LaSBr (space group Pmmn), lattice fixed to that of DySBr | HSE06+D3(BJ) | calculated band gap E_g 3.21 eV